DFT results

Within DFT-PBEsol, L12 Pt3Al(111) (film thickness 8.9 Å) is found to have a mean NN distance of 2.684 Å, a film thickness t from the outermost nuclear positions of 6.652 Å and a shortest interatomic distance d_min of 2.653 Å. Cd3 S2 Se3 Zn2(010) (Cm, No. 8) (film thickness 8.3 Å) was studied in DFT-PBE, where its mean NN distance equals 2.428 Å, its film thickness t from the outermost nuclear positions equals 6.826 Å and its shortest interatomic distance d_min equals 2.281 Å.